Calculated properties

Within r²SCAN, orthorhombic NiSc₂Si [Amm2] is found to have a bulk elastic modulus of 99 GPa. rhombohedral AsSc₃Te₂ [R-3m] was studied in r²SCAN, where its ΔE_f equals -1.47 eV atom⁻¹. Within r²SCAN+rVV10, the (001) surface of ZrTaC2 [I41/amd] is found to have an E_surf of 1.97 J/m². Within r²SCAN, La2WN3 [Immm] is found to have a magnetic moment of 0.00 μB per atom. Within r²SCAN, RhSbSe [P213] is found to have a modulus of rigidity of 75 GPa and a Young's modulus (Y) of 187 GPa. BaMnAsF [P4/nmm] was studied in a learned potential, on slabs that it relaxed and DFT didn't, where its average surface energy of the equilibrium crystal shape from slabs relaxed with a machine-learned potential rather than DFT equals 0.64 J/m², its Wulff area fraction of the main facet family from slabs relaxed with a machine-learning potential but not with DFT equals 96 %, its flatness of the equilibrium crystal shape from slabs relaxed with a machine-learning potential rather than DFT equals 1.238, its Wulff shape elongation (MLIP-relaxed slabs, no DFT relaxation) equals 1 and its Wulff shape sphericity (MLIP-relaxed slabs, no DFT relaxation) equals 0.85. defect zincblende P₄Si₃ was studied in derived from HSE06, and from the study of doping limits (r²SCAN+rVV10, against HSE06's band edges), where its Fermi energy range ΔE_F between the two doping limits equals 2.43 eV. Within r²SCAN, alpha-cadmium uranate is found to have a bulk elastic modulus of 170 GPa. Within HSE06 with spin-orbit coupling where it matters, over all directions, orthorhombic Ca₃MoN₄ [Pmn2₁] is found to have an average electron effective mass of 1.42 m_0. monoclinic GeTe₄Ti [P2/m] was studied in r²SCAN+rVV10, where its V/N equals 28.3 A^3/atom. Within r²SCAN, cubic InN₈Zr₇ [Fm-3m] is found to have a density of 7.39 g/cm^3, an energy above the lowest-energy combination of other phases of 169 meV/atom, a cohesive energy of the solid of 6.63 eV atom⁻¹ and a density of states at the Fermi level of 0.35 per eV per atom. rhombohedral F₆NiTi [R-3] was studied in r²SCAN+rVV10, where its ΔE_f equals -3.18 eV atom⁻¹. monoclinic Mg₂PSb₃Sn₂ [C2] was studied in HSE, where its computed electronic band gap equals 1.10 eV. Gd2AgO4 [Cmce] was studied in r²SCAN, where its computed electronic band gap equals 0.15 eV. Within r²SCAN+rVV10, monoclinic AsScTe₃ [P2₁/m] is found to have a ΔE_f of -0.71 eV atom⁻¹. Within r²SCAN+U+rVV10, NaSmCoWO6 [P21] is found to have a ΔE_f of -2.53 eV atom⁻¹.